1. H diffusing outward at the Ir(111) surface, the most weakly bound atom of an adsorbed layer of 10.3 H atoms/nm² (6 per cell), with the others left on the surface, from its most stable site up to 2.15 Å deep to that on the surface: RPBE on rescaled rev-vdW-DF2 geometries (remark: not checked against measurements; metastable, as a structure with another adatom moved lies lower; a lower route may have been missed; the saddle leads to a state with another adatom moved) energy barrier for the entire pathway, neglecting zero-point vibrational energy 0.04 eV
2. W (wolfram) (Im3̄m), oxygen atoms inserted at random interstitial positions, 6.0 per 100 lattice sites: PBEsol root mean square deviation (RMSD) of atomic positions from the lattice sites 0.12 angstrom, largest principal strain against the perfect crystal at equal volume (in any cell, uncertain by up to 2 points) 0.7 %, mean number of tungsten neighbours around an interstitial 4.1
3. HCOOH adsorbed on bare bixbyite Y2O3(111), coverage 0.52 per nm², reacted: split into CHO2 (on Y) and H (on O), 1 O-H bond opened: HSE06-D3//r2SCAN+rVV10 (remark: other products may be lower) E_ads for reactive adsorption from the gas phase (negative if exothermic) -3.43 eV
4. gaseous ZnEt(OEt), name: ethoxo(ethyl)zinc: ωB97M-V without VV10//ωB97X-D3(BJ) magnitude of the dipole moment 1.56 D
5. bare CoSi2(111), ending in a Si-Co-Si trilayer, Cl atom (in CH3Cl2Si; bonded to Si, and to Si of the surface) of reacted SiMeCl3 (split into CH3Cl2Si (on Co and Si) and Cl (on Co and Si)), coverage 0.91 per nm²: r2SCAN ΔSCF on r2SCAN+rVV10 geometries (remark: not checked against measurements; other products may be lower) core-level Cl 2p3/2 binding-energy shift (relative to Cl bonded to Si in gaseous SiMeCl3, after adding the adsorbate-free surface's work function) -1.99 eV, initial-state part of the Cl 2p3/2 shift (relative to Cl bonded to Si in gaseous SiMeCl3, after adding the adsorbate-free surface's work function) 0.99 eV, final-state (screening) part of the Cl 2p3/2 shift (relative to Cl bonded to Si in gaseous SiMeCl3, after adding the adsorbate-free surface's work function) -2.98 eV
6. zinc-blende SiGe (F-43m), Mn on Si's site, an ordered alloy, in its lowest form at each charge: DD-r2SCAN (remark: not checked against measurements) lowest eigenvalue of the elastic dipole tensor in charge state -1, with the Fermi level at the VBM (positive for lattice expansion) -1.3 eV, median eigenvalue of P_ij for q = -1 and E_F = E_v (positive = lattice expansion) 5.4 eV, largest principal elastic dipole component, q = -1, Fermi level referenced to and set at the VBM (positive sign for lattice dilation) 5.4 eV
7. bixbyite indium sesquioxide, Co interstitial: G0W0@r2SCAN + r2SCAN relaxation energies (remark: a lower state may be missing; less sure for a partly filled d or f shell; a charge may not be stable; an unsure finite-size correction; the carriers may be the host's own; the host's gap may be too narrow; not converged with the cell's size; not checked against measurements) charge-state transition level (4+/3+) referenced to the VBM -0.15 eV
8. decomposition of adsorbed NCCHO to adsorbed HCO and adsorbed CN on the Cu(111) surface: r2SCAN+rVV10//rev-vdW-DF2 (remark: the same calculation in rev-vdW-DF2 missed its lab check) forward activation barrier from the adsorbed reactant 0.72 eV, TS energy vs. gas-phase reactant -0.41 eV
9. Ag3O (P-31m), r2SCAN structure: r²SCAN (remark: it has a gap, or nearly one, in some functional, so may be no metal) average Fermi velocity 3.99 ×10⁵ m/s
10. water interstitial (H2O or 2 OH) in amorphous In-Ga-Zn oxide of atomic ratio In:Ga:Zn = 1:3:2, charge 0, as two hydroxyls, with O bonded to Ga at 1.94 Å, In at 2.32 Å, and O bonded to Ga at 1.89 Å, In at 2.17 Å: r²SCAN (remark: a learned potential made the glass) wavenumber of the highest harmonic normal mode of the defect in a frozen host 3518 1/cm, average Bader effective charge of the O in question -1.29 e
11. Cu2O(100) with 5.6 bridging OH per nm² (a model of copper's native oxide), carrying the product of O-H* + Ru(PhEt)(Et-chd) → O-Ru(PhEt)(Et-chd·H)*, reaction Ru(PhEt)(Et-chd·H)* + H2 → RuH(PhEt)* + Et-chd·H2, 1.43 nm² cell: r2SCAN+rVV10 bond distance of the new Ru-H bond in the final state 1.66 angstrom
12. substitutional Y_Hf defect at the (010) 180° domain wall of Pca2_1 Hf₀.₅Zr₀.₅O₂, with the tetragonal pattern kept and the polar layers in register, cations ordered in planes that alternate along c, charge -1, defect at (0, 0, 0) of the non-polar parent's cell, one defect per 53 Å² of wall, wall moving with oxygen staying in its cation tetrahedron: HSE06 on r2SCAN+rVV10 geometries (remark: not checked against measurements; uncorrected for its images' field, which can attract the wall) overall migration barrier of the domain wall past the defect in the easier direction 0.281 eV, largest overall uphill energy for the domain wall to get past the defect, harder of the two directions 0.362 eV